Simulation summary

compound & space group & method & formation energy from the elements [eV atom⁻¹] & experiment \\
\hline
B1 InSe & - & PBE & -0.43 & InSe (rhombohedral, R3m): formation enthalpy = -118 kJ/mol (298 K) \\
ZnW$_{2}$S$_{7}$ & C2 & r²SCAN+D4 & -0.46 & - \\
Ba3SrAl8 & P4/mmm & r²SCAN & -0.25 & - \\
HN2RbSi & Pca21 & r²SCAN+rVV10 & -0.81 & - \\
IrAsSe & P2$_{1}$3 & r²SCAN+rVV10 & -0.62 & - \\
Th$_{2}$AuSb$_{3}$ & P-4m2 & PBE & -0.72 & - \\
LiRhSe$_{2}$ & P-3m1 & r²SCAN & -0.87 & - \\
NiZrS$_{2}$ & P3m1 & r²SCAN & -1.38 & - \\